{"formula": "BiOI (bismuth oxyiodide)", "case": "2D slab, +3% uniaxial strain along the shortest lattice vector, other dimensions fixed", "xc": "PBE0@PBE", "computed lowest direct bandgap [eV]": 3.360}
{"formula": "tetragonal Hf2ZrSnSe8", "sg": "I-42m, tetragonal", "xc": "HSE06@PBE", "computed lowest direct bandgap [eV]": 1.662}
{"formula": "trigonal MgPbSSe", "sg": "P3m1, trigonal", "case": "in the MgCdSSe lattice", "xc": "LDA", "computed lowest direct bandgap [eV]": 1.079}
{"formula": "rhombohedral CdInGaO4", "sg": "R3m, rhombohedral", "xc": "PBE", "computed lowest direct bandgap [eV]": 0.769}